HfZrW4 (F-43m), (311) surface by r2SCAN (remark: on the second side of (311), next to W) → dissociation barrier of adsorbed H$_2$ (r2SCAN) 0.00 eV, E$_{TS}$(H$_2$ dissociation, r²SCAN) -0.63 eV
VNbBa$_2$O$_6$(110) slab (I4/mmm, #139) by r2SCAN (remark: on the BaO side of (110), next to Ba and O) → dissociation barrier of adsorbed H$_2$ (r2SCAN) 0.30 eV, E$_a$(H$_2$(g) dissociative adsorption, r2SCAN) 0.044 eV, E$_{ads}$(dissociated H$_2$, adjacent fragments, r2SCAN) -0.01 eV, E$_{TS}$(H$_2$ dissociation, r²SCAN) 0.04 eV
Be$_{12}$Ta(101) slab (I4/mmm, #139) by r2SCAN (remark: on the first side of (101), next to Be and Ta) → dissociation barrier of adsorbed H$_2$ (r2SCAN) 0.02 eV, E$_{ads}$(dissociated H$_2$, adjacent fragments, r2SCAN) -1.27 eV, E$_{TS}$(H$_2$ dissociation, r²SCAN) -0.80 eV
In$_5$P$_3$Te$_3$(010) slab (Pmm2, #25) by r2SCAN (remark: on the InTe side of (010), next to In) → dissociation barrier of adsorbed H$_2$ (r2SCAN) 0.58 eV, E$_a$(H$_2$(g) dissociative adsorption, r2SCAN) 0.513 eV, E$_{ads}$(dissociated H$_2$, adjacent fragments, r2SCAN) -0.53 eV, E$_{TS}$(H$_2$ dissociation, r²SCAN) 0.51 eV
AlTa$_3$C(130) slab (Cmcm, #63) by r2SCAN (remark: on (130), next to Ta) → dissociation barrier of adsorbed H$_2$ (r2SCAN) 0.07 eV, E$_{TS}$(H$_2$ dissociation, r²SCAN) -0.61 eV
MnMoZr(103) slab (Imma, #74) by r2SCAN (remark: on (103), next to Mo and Zr) → dissociation barrier of adsorbed H$_2$ (r2SCAN) 0.02 eV, E$_{TS}$(H$_2$ dissociation, r²SCAN) -0.40 eV
SnSc$_4$O(20$\bar{1}$) slab (C2/c, #15) by r2SCAN (remark: on (20−1), next to Sc) → dissociation barrier of adsorbed H$_2$ (r2SCAN) 0.08 eV, E$_{ads}$(dissociated H$_2$, adjacent fragments, r2SCAN) -2.32 eV, E$_{TS}$(H$_2$ dissociation, r²SCAN) -0.14 eV
Ca4Ni3C5 (C2/m), (001) surface by r2SCAN (remark: on (001), next to C and Ca) → dissociation barrier of adsorbed H$_2$ (r2SCAN) 0.31 eV, E$_a$(H$_2$(g) dissociative adsorption, r2SCAN) 0.16 eV, E$_{ads}$(dissociated H$_2$, adjacent fragments, r2SCAN) -0.56 eV, E$_{TS}$(H$_2$ dissociation, r²SCAN) 0.16 eV
rubidium manganate(VI) (Rb$_2$MnO$_4$) (Pnma, #62), (001) face by r2SCAN (remark: on (001), nearest to O) → dissociation barrier of adsorbed H$_2$ (r2SCAN) 0.82 eV, E$_a$(H$_2$(g) dissociative adsorption, r2SCAN) 0.758 eV, E$_{TS}$(H$_2$ dissociation, r²SCAN) 0.76 eV
Th$_2$Si$_3$(001) slab (Imm2, #44) by r2SCAN (remark: on the Th side of (001), next to Th) → dissociation barrier of adsorbed H$_2$ (r2SCAN) 0.06 eV, E$_{ads}$(dissociated H$_2$, adjacent fragments, r2SCAN) -1.56 eV, E$_{TS}$(H$_2$ dissociation, r²SCAN) -0.07 eV
Ta$_2$TiC$_3$(103) slab (Immm, #71) by r2SCAN (remark: on (103), next to C and Ta) → dissociation barrier of adsorbed H$_2$ (r2SCAN) 0.60 eV, E$_a$(H$_2$(g) dissociative adsorption, r2SCAN) 0.476 eV, E$_{ads}$(dissociated H$_2$, adjacent fragments, r2SCAN) 0.23 eV, E$_{TS}$(H$_2$ dissociation, r²SCAN) 0.48 eV
AgMg2InTe4 (I-42m), (102) surface by r2SCAN (remark: on (102), nearest to In and Te) → dissociation barrier of adsorbed H$_2$ (r2SCAN) 1.34 eV, E$_a$(H$_2$(g) dissociative adsorption, r2SCAN) 1.248 eV, E$_{ads}$(dissociated H$_2$, adjacent fragments, r2SCAN) 0.52 eV, E$_{TS}$(H$_2$ dissociation, r²SCAN) 1.25 eV